Mg2RuRhAs2 [Ibam] | r2SCAN | CIELAB lightness 67 | CIELAB a* (+ red, − green) 1 | b* -1 | CIELAB chroma C* 1
MoNi3Pd3 [P63/m] | r2SCAN | CIELAB lightness 86 | CIELAB a* (+ red, − green) -1 | b* 1 | CIELAB chroma C* 1
Heusler HoAg2In | r2SCAN | CIELAB lightness 81 | CIELAB a* (+ red, − green) -4 | b* 8 | CIELAB chroma C* 9
V5GeB2 [I4/mcm] | r2SCAN | CIELAB lightness 76 | CIELAB a* (+ red, − green) 2 | b* 1 | CIELAB chroma C* 2
La2IrAuGa [P21/m] | r2SCAN | CIELAB lightness 76 | CIELAB a* (+ red, − green) 0.00 | b* 4 | CIELAB chroma C* 4
Pt7InAs2 [I4/mmm] | r2SCAN | CIELAB lightness 81 | CIELAB a* (+ red, − green) 2 | b* 3 | CIELAB chroma C* 4
DyAu2In [Fm-3m] | r2SCAN | CIELAB lightness 90 | CIELAB a* (+ red, − green) -4 | b* 18 | CIELAB chroma C* 19
Zn3Ga7 [C2/m] | r2SCAN | CIELAB lightness 94 | CIELAB a* (+ red, − green) 1 | b* -1 | CIELAB chroma C* 1
LaMgAu4Al2 [R-3m] | r2SCAN | CIELAB lightness 83 | CIELAB a* (+ red, − green) 0.00 | b* 6 | CIELAB chroma C* 6
Ti4WIr3 [I4/mmm] | r2SCAN | CIELAB lightness 84 | CIELAB a* (+ red, − green) -2 | b* 3 | CIELAB chroma C* 4
YNi4Al [Cmmm] | r2SCAN | CIELAB lightness 82 | CIELAB a* (+ red, − green) -1 | b* 6 | CIELAB chroma C* 6
CaRh4In8 [I4/mmm] | r2SCAN | CIELAB lightness 74 | CIELAB a* (+ red, − green) 4 | b* 7 | CIELAB chroma C* 8
In2SnSbTe4 [P2/m] | r2SCAN+rVV10 | CIELAB lightness 86 | CIELAB a* (+ red, − green) 2 | b* 1 | CIELAB chroma C* 2
Mg2Fe3Ge [P63/mmc] | r2SCAN | CIELAB lightness 79 | CIELAB a* (+ red, − green) 1 | b* 1 | CIELAB chroma C* 1
BaSn2P2 [R-3m] | r2SCAN+rVV10 | CIELAB lightness 75 | CIELAB a* (+ red, − green) -2 | b* -1 | CIELAB chroma C* 2
PrNiB4 [I4/mmm] | r2SCAN | CIELAB lightness 73 | CIELAB a* (+ red, − green) 2 | b* 7 | CIELAB chroma C* 7
AgZnAl2 [R-3m] | r2SCAN | CIELAB lightness 89 | CIELAB a* (+ red, − green) 2 | b* -1 | CIELAB chroma C* 2
Mn2Cm2O7 [Fd-3m] | r2SCAN+U | CIELAB lightness 55 | CIELAB a* (+ red, − green) 2 | b* 0.00 | CIELAB chroma C* 2
YNi4As [Cmmm] | r2SCAN | CIELAB lightness 79 | CIELAB a* (+ red, − green) 1 | b* 8 | CIELAB chroma C* 8
BaRuAl3 [Pm-3m] | r2SCAN | CIELAB lightness 71 | CIELAB a* (+ red, − green) -2 | b* -4 | CIELAB chroma C* 5
Sc2Zr3TaN6 [C2/m] | r2SCAN | CIELAB lightness 94 | CIELAB a* (+ red, − green) -5 | b* 18 | CIELAB chroma C* 19
Mg8Ag2In [Imm2] | r2SCAN | CIELAB lightness 92 | CIELAB a* (+ red, − green) 0.00 | b* 0.00 | CIELAB chroma C* 0.00
Ca3Cu3Ga8 [Immm] | r2SCAN | CIELAB lightness 81 | CIELAB a* (+ red, − green) -1 | b* 1 | CIELAB chroma C* 2
ScTaN2 [R3m] | r2SCAN | CIELAB lightness 80 | CIELAB a* (+ red, − green) -7 | b* 9 | CIELAB chroma C* 11